TiMo2GaC2 (P63/mmc), Zn substituting for Ga, 1 in 8 / DFT (PBEsol) / DOS within ~0.4 eV of E_F: 0.413 states/eV per atom
Sr2Mg3GaSn4 (P-4m2), neutral Ga-on-Sn antisite (site 2 of 3), 30-atom cell / DFT (PBEsol) (remark: doubtful) / DOS within ~0.4 eV of E_F: 0.312 states/eV per atom
TiTa6Nb2 (P-3m1), Hf atom occupying a Nb lattice site, sublattice concentration 1/8 / DFT (PBEsol) / DOS within ~0.4 eV of E_F: 1.387 states/eV per atom
Ca3CrN3 (Cmcm) / r2SCAN+rVV10 / DOS within ~0.4 eV of E_F: 0.138 states/eV per atom / spin polarization near the Fermi level: 63.15 % / largest atomic spin magnetic moment: 0.777 μB
CaPt7Sb2P2 (I4/mmm) / HSE06 hybrid DFT / DOS within ~0.4 eV of E_F: 0.299 states/eV per atom
Zr3V3C (Fd-3m), N atom occupying a C lattice site, sublattice concentration 1/4 / DFT (PBEsol) / DOS within ~0.4 eV of E_F: 1.176 states/eV per atom
HfNb7C6Si2 (P3m1), W atom occupying a Nb lattice site (site 5 of 7), 3.57% W-doped / DFT (PBEsol) (remark: doubtful: a reported test of magnetic order or of stability may not show what is said of it) / DOS within ~0.4 eV of E_F: 0.380 states/eV per atom
Ti7TaC4 (R3m), neutral vacant C site (next to 6 Ti), periodic cell with 24 atoms / HSEsol / DOS within ~0.4 eV of E_F: 0.484 states/eV per atom
Ru4Zn2SnGe (P4/mmm), neutral antisite Zn on the Ge sublattice, periodic cell with 32 atoms / DFT (PBEsol) / DOS within ~0.4 eV of E_F: 0.977 states/eV per atom
Ba2NiP (R3m), Sr atom occupying a Ba lattice site (site 2 of 2), sublattice concentration 1/14 / r2SCAN+SOC / DOS within ~0.4 eV of E_F: 0.605 states/eV per atom
Ag3Ga2Al6 (R-3m), neutral N interstitial, 44-atom cell / r2SCAN meta-GGA / DOS within ~0.4 eV of E_F: 0.289 states/eV per atom
IrCoAl2 (P4/mmm) / DFT (PBEsol) / DOS within ~0.4 eV of E_F: 0.348 states/eV per atom / spin polarization near the Fermi level: 8.31 % / largest atomic spin magnetic moment: 0.321 μB